We ran the study of a defect in HSE06 (on r²SCAN+rVV10's structures) on hydrogen at an interstitial site (H_i) in MgZnO2 in R-3m and found that its depth of the hydrogen interstitial donor level below the conduction band edge, from HSE06 is 0.25 eV, its defect acceptor charge transition level (CTL) relative to E_V from the HSE06 hybrid functional is 4.28 eV and its min(E_T − E_V, E_C − E_T) for the deepest defect level in HSE06 is 0.25 eV.
We ran r²SCAN with spin-orbit coupling, by independent particles and with the shift to HSE06's gap, at 589 nm on SbB3S6 in P-1 (gap: HSE06, wavelength: 589, thickness: 500) and found that its real part of the refractive index at 589 nm including spin-orbit effects (provided the direct gap exceeds the photon energy) is 2.40 and its birefringence Δn at 589 nm for a photon energy below the direct gap with spin-orbit coupling included is 0.608.
When InAl3As4 in Pmn21 is calculated with a search for surface states (r²SCAN) (remark: may differ on a face or cut of like energy), the calculated portion of the bandgap spanned by surface states is 0.17 eV, the calculated intrusion of filled surface bands into the bulk gap is 0.00 eV and the calculated extent of unoccupied surface states into the band gap is 0.17 eV.
We ran r2SCAN on Ti4Co9Al3 in I4/mmm and found that its average volume per atom is 12.3 Å³ per atom.
We ran r²SCAN+rVV10 on RhIr2S4(100) surface in C2/m and found that its work function is 5.67 eV.
We ran LDA on Ca2Pd6Si in R-3m and found that its modulus of rigidity (G) is 16 GPa and its modulus of elasticity in tension is 46 GPa.
When CuZrNS in R-3m is calculated with r2SCAN, the average volume per atom is 14.3 Å³ per atom.
When a neutral Te vacancy in LiY2AgTe4 in P2/m (Te-rich) is calculated with r²SCAN+rVV10, the defect formation enthalpy ΔH_f is 2.78 eV.
When TaNbV16N18 in Amm2 is calculated with r2SCAN, the average volume per atom is 8.8 Å³ per atom.
When Cs2NdYTe4 in P2/m is calculated with HSE06 (remark: 4f levels left out), the calculated direct gap E_g^dir is 1.96 eV and the calculated energy gap including spin-orbit interaction is 1.67 eV.
We ran r2SCAN on Sc2Ir3Al9 in C2/c and found that its modulus of rigidity (G) is 89 GPa and its modulus of elasticity in tension is 222 GPa.
We ran r2SCAN on Cu4Zr6N6Se5 in R-3m and found that its formation energy per atom is -1.33 eV/atom.